Simulation summary

A Zn atom (bonded to 4 O at 1.90 to 2.07 Å) in amorphous In-Zn mixed oxide with a molar In-to-Zn ratio of 1:1 (no defects, quench #4) was studied in r2SCAN with semicore states (remark: such values missed their lab check; a learned potential made the glass), where its C_Q(⁶⁷Zn) equals 16.9 MHz.

A Zn atom (bonded to 4 O; 3.88 Å from the defect) at an O vacancy holding two H (charge +2; as one H on metal and a hydroxyl; the missing O was bonded to 2 In and 2 Zn; nearest metals Zn at 1.8 Å, In at 2.1 Å, In at 2.4 Å, Zn at 3.0 Å and Ga at 3.4 Å) in amorphous In-Ga-Zn oxide (In:Ga:Zn = 1:1:2) was studied in HSE06 on r2SCAN geometries (remark: such values missed their lab check; a learned potential made the glass), where its C_Q(⁶⁷Zn) equals -5.0 MHz.

Within r2SCAN meta-GGA, a Zn atom (bonded to 4 O; 2.47 Å from the defect) at interstitial H (charge +1; as a hydroxyl; nearest metals Zn at 2.5 Å, Ga at 2.6 Å, Zn at 2.6 Å, In at 2.6 Å and In at 2.8 Å) in low-density amorphous InGaZnO4 (4.75 g/cm³) (remark: such values missed their lab check; a learned potential made the glass) is found to have a C_Q(⁶⁷Zn) of 26.5 MHz and a η (EFG) of 0.21.

Within HSE06 on r2SCAN geometries, a Zn atom (bonded to 4 O; 3.63 Å from the defect) at an O vacancy (charge 0; the missing O was bonded to 3 Ga; nearest metals Ga at 1.6 Å, Ga at 1.7 Å, Ga at 2.4 Å, Ga at 2.8 Å and Zn at 3.1 Å) in amorphous Ga-Zn mixed oxide with a molar Ga-to-Zn ratio of 2:1 (remark: such values missed their lab check; a learned potential made the glass; includes a lasting rearrangement of the glass) is found to have a C_Q(⁶⁷Zn) of 25.4 MHz.

A Zn atom (bonded to 4 O; 3.19 Å from the defect) at interstitial H (charge -1; as a hydroxyl; nearest metals Zn at 2.5 Å, In at 2.6 Å, In at 2.6 Å, Ga at 2.7 Å and Zn at 2.9 Å) in In-Ga-Zn oxide (amorphous, 5:1:6 metal atomic ratio) was studied in HSE06 on r2SCAN geometries (remark: such values missed their lab check; a learned potential made the glass; it may ionize in a larger cell; metals trap two of the electrons, and in HSE06 such forms are almost never as stable as charge +1), where its C_Q(⁶⁷Zn) equals 18.6 MHz.

A Zn atom (bonded to 4 O; 3.43 Å from the defect) at an O vacancy holding one H (charge +1; as H on metal; the missing O was bonded to 2 In and 2 Zn; nearest metals Zn at 2.0 Å, Zn at 2.1 Å, In at 2.1 Å, In at 2.4 Å and Zn at 3.4 Å) in amorphous In-Zn mixed oxide with a molar In-to-Zn ratio of 1:2 was studied in HSE06 on r2SCAN geometries (remark: such values missed their lab check; a learned potential made the glass; the sign means little, as η is near 1), where its C_Q(⁶⁷Zn) equals -17.3 MHz.

Within r2SCAN meta-GGA, a Zn atom (with a share of the trapped electrons; neighbours O at 1.90, 1.95 and 2.03 Å; nearest metal Zn at 2.58 Å; 2.61 Å from the defect) at an O vacancy holding one H (charge -1; as H on metal; the missing O was bonded to 2 Ga and 2 Zn; nearest metals Ga at 1.8 Å, Ga at 2.2 Å, Zn at 2.4 Å, Zn at 2.6 Å and Zn at 2.9 Å) in In-Ga-Zn oxide (amorphous, 1:3:6 metal atomic ratio) (remark: such values missed their lab check; a learned potential made the glass; metals trap two of the electrons, and in HSE06 such forms are almost never as stable as charge +1) is found to have a C_Q(⁶⁷Zn) of 24.2 MHz and a η (EFG) of 0.38.

Within LAK on r2SCAN geometries, a Zn atom (bonded to 4 O at 1.91 to 2.01 Å) in In-Ga-Zn oxide (amorphous, 2:1:1 metal atomic ratio) (no defects, quench #1) (remark: such values missed their lab check; a learned potential made the glass; the sign means little, as η is near 1) is found to have a C_Q(⁶⁷Zn) of -8.5 MHz.

Within HSE06 on r2SCAN geometries, a Zn atom (bonded to 4 O at 1.97 to 2.09 Å) in amorphous In-Ga-Zn oxide (In:Ga:Zn = 1:1:4) (defect-free, quenched sample 1) (remark: such values missed their lab check; a learned potential made the glass; the sign means little, as η is near 1) is found to have a C_Q(⁶⁷Zn) of -11.0 MHz.

Within LAK on r2SCAN geometries, a Zn atom (bonded to 4 O; 2.60 Å from the defect) at interstitial H (charge -1; as a hydroxyl; nearest metals Zn at 2.6 Å, In at 2.7 Å, In at 2.8 Å, Zn at 2.9 Å and In at 3.1 Å) in amorphous In-Zn mixed oxide with a molar In-to-Zn ratio of 2:1 (remark: such values missed their lab check; a learned potential made the glass; it may ionize in a larger cell; metals trap two of the electrons, and in HSE06 such forms are almost never as stable as charge +1) is found to have a C_Q(⁶⁷Zn) of 31.7 MHz.

A Zn atom (neighbours O at 1.92, 1.97 and 2.04 Å; H at 1.74 Å; nearest metal Zn at 3.02 Å; 1.74 Å from the defect) at an O vacancy holding one H (charge -1; as H on metal; the missing O was bonded to 2 In and 2 Zn; nearest metals Zn at 1.8 Å, Zn at 1.9 Å, In at 2.1 Å, In at 2.5 Å and Zn at 3.6 Å) in amorphous In-Ga-Zn oxide (In:Ga:Zn = 4:2:3) was studied in r2SCAN meta-GGA (remark: such values missed their lab check; a learned potential made the glass; it may ionize in a larger cell; metals trap two of the electrons, and in HSE06 such forms are almost never as stable as charge +1; the sign means little, as η is near 1), where its C_Q(⁶⁷Zn) equals -15.0 MHz and its η (EFG) equals 0.95.

Within r2SCAN meta-GGA, a Zn atom (bonded to 5 O at 1.97 to 2.12 Å) in In-Ga-Zn oxide (amorphous, 1:4:1 metal atomic ratio) (no defects, quench #2) (remark: such values missed their lab check; a learned potential made the glass) is found to have a C_Q(⁶⁷Zn) of 14.6 MHz and a η (EFG) of 0.64.